{"compound": "Ta", "space_group": "Im-3m", "system": "Ir on Ta's site at the 1/2⟨111⟩ edge dislocation, Burgers vector 1/2⟨111⟩, line along ⟨112⟩, glide plane (110), one defect per 8.0 Å of line", "method": "DFT-PBEsol", "nearest-neighbor distance of Ir at the dislocation core [Å]": 2.53, "Loewdin partial charge of the iridium atom at the dislocation core [e]": 0.34, "distance r from the core center, most stable site [Å]": 1.2, "Voronoi excess volume of its most favourable core site before segregation [%]": -3.2}
{"compound": "Ir interstitial in a-GeSe", "system": "total cell charge 0, mean over cells of the lowest-energy site", "method": "DFT-r2SCAN", "remark": "this method missed its lab check; a learned potential made the glass; charge or spin leaves the guest in some cells; an electronic state is unsure", "distance from Ir to its nearest neighbor [Å]": 2.38}